non-crystalline In–Ga–Zn oxide with [In]:[Ga]:[Zn] = 2:1:2, O atom (neighbours Zn at 1.96 Å (which has 4 O), In at 2.15 Å (5 O), In at 2.16 Å (6 O), In at 2.25 Å (6 O)), defect-free, quenched sample 4 | r2SCAN ΔSCF (remark: not checked against measurements; a learned potential made the glass) | core-level O 1s binding-energy shift (relative to its element's mean in the defect-free film): -0.04 eV